| compound | symmetry | functional | result |
|---|---|---|---|
| Ba2Cu3Au | Fmmm | DFT (r2SCAN) | spectral extent of optical hyperbolicity 0.00 eV; mean ε2 over 800–2500 nm (interband only, no Drude term) 22 |
| FePt4ZnGa2 | P4/mmm | DFT (r2SCAN) | plasma frequency ω_p 5.35 eV; root mean square (RMS) electron velocity on the Fermi surface 7.73 ×10⁵ m/s; product of resistivity and mean free path 13.9 ×10⁻¹⁶ Ω m²; lowest plasma frequency ω_p 2.93 eV; max. plasma freq. 6.21 eV; ρλ product along the best axis 10.6 ×10⁻¹⁶ Ω m² |
| Ba₂NiRhIn₆ | #166 | DFT (r2SCAN) | imaginary part of the interband dielectric function at 0.5 eV 22; imaginary part of the interband dielectric function at 0.75 eV 41; imaginary part of the interband dielectric function at 1 eV 42; imaginary part of the interband dielectric function at 1.25 eV 37; imaginary part of the interband dielectric function at 1.5 eV 33; imaginary part of the interband dielectric function at 2 eV 22 |
| ZnSnTeO6 | P-31c | DFT (r2SCAN) | Pugh's ratio B/G 2.50; longitudinal elastic wave velocity (v_l) 5.77 km s⁻¹; transverse elastic wave velocity v_t 2.95 km s⁻¹; v_m 3.30 km s⁻¹; T_Debye 433 K; minimum lattice thermal conductivity 1.3 W/mK |
| Lu2Au | Pnma | DFT (r2SCAN) | Lu 5d PDOS per atom integrated over occupied states 2.2; normalized first moment of the occupied Lu 5d projected density of states about E_F -2.03 eV; Lu 4f PDOS per atom integrated over occupied states 14; normalized first moment of the occupied Lu 4f projected density of states about E_F -5.18 eV; Au 5d PDOS per atom integrated over occupied states 9.4; normalized first moment of the occupied Au 5d projected density of states about E_F -5.33 eV |
| Sc₆SnSi₂ | #71 | DFT (r2SCAN) | largest sphere-integrated spin magnetisation 0.37 μ_B |
| Y₂MgC | #194 | DFT (r2SCAN) | enthalpy of formation -0.30 eV per atom |
| Y3AgAu2Zn2In | Amm2 | DFT (r2SCAN) | elastic constant C44 29.9 GPa; elastic constant C55 52.0 GPa; elastic constant C66 50.6 GPa |